diamond cubic Si [Fd-3m], Zn on Si's site next to interstitial Co, charge -1, spin 1, about C3v symmetry, nucleus: Si with 4 Si at 2.36 to 2.39 Å and 1 Co at 2.78 Å, 2.78 Å from the atom with the most spin, mean of 3 alike by r2SCAN on HSE06 geometries (remark: the isotropic part lacks core polarization) -> isotropic HFCC of ²⁹Si -11.9 MHz, anisotropic ²⁹Si hyperfine constant b (A∥ = a + 2b) -0.80 MHz
zinc-blende SiGe, manganese on the silicon site (Mn_Si), an ordered alloy, charge -1, spin 2, about Cs symmetry, nucleus: Si with 4 Ge at 2.39 to 2.41 Å, 3.94 Å from the atom with the most spin, mean of 2 alike by DD-PBE0 on HSE06 geometries (remark: may be spin-contaminated; the isotropic part lacks core polarization) -> isotropic HFCC of ²⁹Si -4.58 MHz, anisotropic ²⁹Si hyperfine constant b (A∥ = a + 2b) 0.19 MHz